compound, system, theory, remark, "shortest Ni-Si distance (adsorbate Ni, surface Si) [angstrom]", nearest-neighbor distance from adsorbate Ni to surface Ni [angstrom], "shortest Cl-Si distance (adsorbate Cl, surface Si) [angstrom]", longest nickel-chlorine bond length in the adsorbate [angstrom]
"NiCl2 on the CH3-modified NiSi2(111) slab (silicon termination, initial CH3 surface density 5.2 per nm²)", A = 1.15 nm², rev-vdW-DF2, an adsorbed state may be short-lived; it may split as it lands, 2.25, 2.37, 2.36, 2.30